diamond cubic Si (space group Fd-3m), Zn on Si's site next to interstitial O, net spin 1 μB at charge -1 and 0 μB at charge -2
functional: HSE06
remark: the pair isn't bound at some charges
(2-/-) charge transition level above the VBM: 0.97 eV
(2-/-) charge transition level below the CBM: 0.17 eV

wurtzite BeO, interstitial H atom (H$_{\mathrm{i}}$), total spin moment of 0 μB in the +1 charge state and 1 μB in the 0 charge state, with a metastable structure in the 0 charge state
functional: DD-r²SCAN
remark: one charge is never the lowest (negative U)
(0/+) charge transition level above the VBM: 8.09 eV
(0/+) charge transition level below the CBM: 3.62 eV

c-BN, Ni-on-B substitution (Ni$_{\mathrm{B}}$), N↑ − N↓ equivalent to 2 μB at q = +1 and 3 μB at q = 0
functional: HSE06
(0/+) charge transition level above the VBM: 0.17 eV
(0/+) charge transition level below the CBM: 5.62 eV

alpha-quartz SiO$_2$ (space group P3$_2$21, trigonal), complex of a Zr-on-Si substitution and a Zr-on-Si substitution (Zr$_{\mathrm{Si}}$–Zr$_{\mathrm{Si}}$), N↑ − N↓ equivalent to 1 μB at q = +1 and 0 μB at q = 0
functional: HSE06
remark: it has rearranged away from the named sites; the pair isn't bound at some charges
(0/+) charge transition level above the VBM: 0.74 eV
(0/+) charge transition level below the CBM: 7.09 eV

an extra Mo atom in borophosphosilicate glass with three B and two P to 14 Si, mean over cells' lowest sites
functional: DD-PBE0 on r²SCAN geometries
remark: not checked against measurements; the glass is a bond-switching model; this method may prefer other sites
(+/2+) charge transition level above the VBM: 5.71 eV

rhombohedral AlLaO$_3$, interstitial P atom (P$_{\mathrm{i}}$)
functional: HSE06
remark: a lower state may be missing; r2SCAN misplaces the host's 4f levels; an unsure finite-size correction; the host's gap may be too narrow; this method missed its lab check
(3+/5+) charge transition level above the VBM: 2.14 eV
(3+/5+) charge transition level below the CBM: 3.34 eV

ordered Mg$_{0.125}$Zn$_{0.875}$Se (space group F-43m, cubic), Pb-on-Mg substitution (Pb$_{\mathrm{Mg}}$), atomically ordered alloy
functional: G0W0 from r²SCAN + r²SCAN relaxation energies
remark: spin-orbit coupling matters here, and is left out; the host's gap may be too narrow; not converged with the cell's size; not checked against measurements
(+/2+) charge transition level above the VBM: 0.71 eV
(0/+) charge transition level above the VBM: 1.32 eV

alpha-AlF$_3$ (space group R-3c, rhombohedral), S-on-F substitution (S$_{\mathrm{F}}$)
functional: G0W0 from r²SCAN + r²SCAN relaxation energies
remark: an unsure finite-size correction; the host's gap may be too narrow; not converged with the cell's size; not checked against measurements
(+/3+) charge transition level above the VBM: 4.60 eV